Simulation summary

- CdHgS2 (space group R3m), +1% uniaxial strain along [11-20]: GGA-PBE strain energy 0.386 meV atom⁻¹, uniaxial stress (+ tensile, − compressive) 0.468 GPa
- monoclinic lithium metazirconate (space group C2/c), under biaxial strain of +3% in the (001) plane, other dimensions fixed: MACE-MPA-0+D3(BJ) (machine-learned potential) strain energy 14.10 meV atom⁻¹, average in-plane stress (tensile positive) 6.982 GPa
- LaCeCu2Sn2 (space group P-3m1), +1.5% biaxial strain in the (11-20) plane: MACE-MPA-0 (machine-learned potential) strain energy 3.641 meV atom⁻¹, average in-plane stress (tensile positive) 1.554 GPa
- beta-silicon nitride (space group P63/m), (0001) biaxial strain, ε = +1.6%: GGA-PBEsol strain energy 8.903 meV atom⁻¹, average in-plane stress (tensile positive) 8.540 GPa